Computed values

| crystal | space group | system | functional | remark | result |
|---|---|---|---|---|---|
| Cu2SiSe3 | No. 9 | +3% biaxial strain in the (100) plane | PET-OMat-S (machine-learned potential) | - | energy relative to the unstrained cell 15.21 meV/atom; mean in-plane stress, positive in tension 3.645 GPa |
| Ru2Al3 intermetallic | No. 139 | +0.75% uniaxial strain along [100] | SevenNet-l3i5 (machine-learned potential) | - | energy relative to the unstrained cell 0.190 meV/atom; uniaxial stress, positive in tension 0.552 GPa |
| SiSn | No. 8 | -1% biaxial strain in the (001) plane | PBEsol | - | energy relative to the unstrained cell 2.183 meV/atom; mean in-plane stress, positive in tension -1.211 GPa |
| Ta3NbO10 (tantalum niobium oxide) | No. 1 | -3% uniaxial strain along [100] | PBEsol | - | energy relative to the unstrained cell 5.399 meV/atom; uniaxial stress, positive in tension -4.580 GPa |
| Mg2Hg4SSe5 | P3m1 | -3% biaxial strain in the (0001) plane | SevenNet-l3i5 (machine-learned potential) | - | energy relative to the unstrained cell 12.36 meV/atom; mean in-plane stress, positive in tension -2.323 GPa |
| high-pressure clinoenstatite (magnesium metasilicate) | No. 15 | +1.8% shear strain between [001] and [010] | PBEsol | - | energy relative to the unstrained cell 0.951 meV/atom; shear stress 1.659 GPa |
| hexagonal close-packed magnesium metal | - | +2% biaxial strain in the (0001) plane | LDA | doubtful: the k-mesh, or the interpolation on it, may be too coarse | energy relative to the unstrained cell 4.043 meV/atom; mean in-plane stress, positive in tension 1.585 GPa |
| β-indium monoselenide | - | +3.38% shear strain between [11-20] and [1-100] | r2SCAN+D3(BJ) | - | energy relative to the unstrained cell 2.477 meV/atom; shear stress 0.791 GPa |